Task: estimate the DFT (r2SCAN) result for a regular As-As bond with added 2 F near the interface of Al2O3 on As-terminated In0.5Ga0.5As(001) (in the In0.5Ga0.5As, 1.2 Å away from interface 1 with Al2O3, top (001) face, arsenic termination) (remark: one site in one model; shallow levels aren't counted; the passivant doesn't stay bonded at the defect; the defect moves or rebonds away from this site; includes a wider rearrangement of the stack).
Answer: charge state stable throughout the band gap of In0.5Ga0.5As 0.00 e